DFT results

[DFT (r2SCAN)] NaLi₂Pd₃ (R3m): density = 5.96 g/cm³, energy above competing phases = 56 meV/atom, cohesive energy = 3.03 eV/atom, states at Fermi level = 0.23 per eV per atom
[hybrid DFT (HSE06)] Sb₂Te₃ (C2/m): computed least direct gap = 0.69 eV
[DFT (r2SCAN)] Li2AlGe3 (P-4m2): computed band gap = 0.00 eV
[DFT (r2SCAN)] monoclinic As₂Te₃: computed least direct gap = 0.68 eV [observed: band gap = 1.0 eV (monoclinic, 0 K)]
[r2SCAN+rVV10] Hg₂As₃Br (C2/c), temperature: 300: lattice thermal conductivity in its best direction at 300 K by the Boltzmann equation in r2SCAN = 1.69 W/(m K), lattice thermal conductivity in its worst direction at 300 K by the Boltzmann equation in r2SCAN = 0.68 W/(m K), ratio of the best direction's lattice thermal conductivity to the worst's at 300 K by the Boltzmann equation in r2SCAN = 2.48, mean lattice thermal conductivity with one isotope of each element at 300 K by the Boltzmann equation in r2SCAN = 1.16 W/(m K), mean width of the phonons, as a share of their frequency, in r2SCAN with dispersion forces at 300 K = 2.4 %, share of the lattice thermal conductivity that is tunnelling between modes in r2SCAN with dispersion forces at 300 K = 8 %
[DFT (r2SCAN)] NaCdSb (Pnma): energy of formation = -0.45 eV per atom
[r2SCANh] K2CaZn2Te4 (C2/m): volume = 32.9 Å³ per atom
[r2SCAN, for the best-conducting or the mean polarisation] In₄NbMoS₄ (P-6m2): energy of the lowest plasmon for the best-conducting or the mean polarisation = 9.16 eV